Task: estimate the GGA-PBEsol result for V4Fe5Al [P4/mmm].
Answer: cell volume per atom 11.4 Å³/atom

Task: estimate the r2SCAN+D3(BJ) result for a 2D slab of calcium cadmium iodide (Ca₂CdI₆) [P-31m, trigonal] (1-layer).
Answer: formation energy -1.66 eV per atom

In experiments on Ag2CO3 (P21/m), the band gap is 2.5 eV (monoclinic).
Q: What does BEEF-vdW give for Ag2CO3 [P21/m]?
A: The computed max. energy gap near EF is 0.644 eV and the computed HOMO-LUMO energy gap ΔEHL is 0.644 eV.

Q: What does r²SCAN give for a (11-20)-oriented film of Ga₄BP₄Sb (thickness ≈ 8 Å, indices referred to the ordered cell)?
A: The electron affinity χ is 4.34 eV.

Q: What does r²SCAN give for Sb substituting for Te (next to 3 Ga) in a sheet of In2Ga4Te3S3 (1 in 9) (remark: doubtful)?
A: The substitution energy is 1.48 eV.

Q: What does rev-vdW-DF2 give for a neutral vacancy on the copper sublattice (next to 1 Au, 1 In and 6 Sn) in intermetallic Au₂Cu₃InSn₆ [R-3, rhombohedral] (24-atom supercell)?
A: The electronic DOS in a window of about ±0.4 eV centered on the Fermi energy is 0.396 states/eV per atom.

Q: What does r²SCAN give for iron cobalt germanide (Fe₂Co₅Ge) [Pbam, orthorhombic] (remark: doubtful: it relaxed to a cell whose proportions differ from the given one's by over 8%)?
A: The electronic DOS in a window of about ±0.4 eV centered on the Fermi energy is 0.627 states/eV per atom, the spin polarization near the Fermi level is -46.89 % and the maximum site-projected spin moment is 3.037 μ_B.

Task: estimate the r2SCAN+SOC result for a neutral copper antisite on the zinc site in intermetallic Hf₃Cu₂Zn₃ [P-62m, hexagonal] (24-atom simulation cell, with respect to the elemental phases) (remark: doubtful: it includes the strain energy of another functional's geometry).
Answer: defect formation energy 0.27 eV

Task: estimate the HSE result for the (10-10) surface of NiAuSn6 [R-3] (3.7 Å film) (remark: doubtful).
Answer: electronic DOS in a window of about ±0.2 eV centered on the Fermi energy 0.282 states/eV per atom

Task: estimate the GGA-PBEsol result for AgTaN2 [I-42d].
Answer: static dielectric constant ε0 14.0

Task: estimate the r²SCAN result for MoCrC2 [P63/mmc].
Answer: formation energy 0.03 eV per atom

Task: estimate the LDA result for the intermetallic Ti₂CrRh(110) surface [P4/mmm, tetragonal] (10.6 Å thick film).
Answer: computed band-gap energy 0.00 eV

Q: What does r²SCAN give for ordered Ta₀.₅Nb₀.₅W₂ [P-3m1, trigonal]?
A: The computed band-gap energy is 0.00 eV.

Q: What does r²SCAN give for the intermetallic FeCo₃Ni₃(0001) surface [P6₃/m, hexagonal] (10.0 Å thick film)?
A: The magnetic moment per atom is 1.50 μB per atom.

Q: What does MACE-MPA-0 (machine-learned potential) give for TiMoN [I41md]?
A: The cell volume per atom is 12.2 Å³/atom.

Q: What does HSE06+D3(BJ) give for iridium tin sulfide (IrSnS₄) [C2/m, monoclinic] (remark: doubtful: it includes the strain energy of another functional's geometry)?
A: The formation energy is -0.50 eV per atom.

Task: estimate the PBEsol+DMFT result for CaFeOSe [Pnma, orthorhombic].
Answer: largest persistent d-electron local moment in the paramagnet 3.777 μ_B and largest instantaneous d-shell magnetic moment 3.809 μ_B

Q: What does HSE give for hafnium zirconium titanium nitride (HfZr₂TiN₄) [P3m1, trigonal]?
A: The computed band-gap energy is 0.00 eV.

Task: estimate the GGA-PBEsol result for intermetallic ScMn₂Al₅ [I4/mmm, tetragonal] (remark: without LO-TO splitting).
Answer: top zone-centre optical mode 363 cm⁻¹

Task: estimate the GGA-PBEsol result for lead cadmium tin selenide (PbCdSn₂Se₄) [Pmmm, orthorhombic].
Answer: formation energy -0.47 eV per atom

Task: estimate the GGA-PBEsol result for the InAlBP₃(010) surface [Imm2, orthorhombic] (7.4 Å thick film).
Answer: γ_surf 0.77 J m⁻²

Experiment gives Ni3Al (Cu3Au type, Pm-3m) a formation enthalpy of -37.6 kcal/mol.
Task: estimate the LDA result for Ni3Al [Pmmn] (remark: doubtful: it includes the strain energy of another functional's geometry).
Answer: formation energy -0.45 eV per atom

Task: estimate the MS2 result for Na2Li2PbSb2 [R-3m] (remark: doubtful: it includes the strain energy of another functional's geometry).
Answer: formation energy -0.42 eV per atom

Task: estimate the r²SCAN result for the (110) surface of Mg3PdIn [C2/m] (8.3 Å film).
Answer: mean distance to the closest neighbouring atom 2.700 Å, film thickness measured between the outermost atomic centers 6.941 Å and minimum nearest-neighbour distance 2.565 Å

Q: What does SevenNet-0 (machine-learned potential) give for the (110) surface of Ba4Mg5La [P4/mmm] (8.9 Å film)?
A: The γ_surf is 0.22 J m⁻².

Q: What does rMS-RPBEl give for the (110) surface of Ti2NbRh3 [P4/mmm] (4.1 Å film)?
A: The electronic DOS in a window of about ±0.2 eV centered on the Fermi energy is 1.105 states/eV per atom.

Task: estimate the r²SCAN result for the (010) surface of BaPb4Se5 [Immm] (6.2 Å film).
Answer: electron affinity χ 2.72 eV

Task: estimate the SevenNet-l3i5 (machine-learned potential) result for ordered Nb₃Se₀.₂₅S₀.₇₅ [Fm-3, cubic].
Answer: incompressibility 191 GPa

Q: What does GGA-PBEsol give for the (100) surface of francium copper oxide (FrCuO₂) [Cmcm, orthorhombic] (5.5 Å thick film)?
A: The γ_surf is 0.13 J m⁻².

Task: estimate the optB88-vdW result for a copper substitutional on aluminum (11-fold site) in delta-Pd₂Al₃ [P-3m1, trigonal] (doped with 16.7% copper).
Answer: electronic DOS in a window of about ±0.4 eV centered on the Fermi energy 0.352 states/eV per atom

Task: estimate the r2SCAN+D3(BJ) result for La8AsSe4S3 [R-3m].
Answer: electronic DOS in a window of about ±0.4 eV centered on the Fermi energy 0.493 states/eV per atom

Task: estimate the N12 result for lanthanum cobalt nickel nitride (La₂CoNiN) [P4/mmm, tetragonal].
Answer: electronic DOS in a window of about ±0.4 eV centered on the Fermi energy 0.700 states/eV per atom